Computed values

HSE06 hybrid DFT run on W₂NiCoAs₄ (No. 164) (remark: without LO-TO splitting) finished: highest phonon wavenumber at q = 0 (without LO–TO splitting) = 292 1/cm
r2SCAN meta-GGA run on ScFr₃F₆ (No. 87), on the lattice of Fr3LuF6 (remark: without LO-TO splitting) finished: highest phonon wavenumber at q = 0 (without LO–TO splitting) = 473 1/cm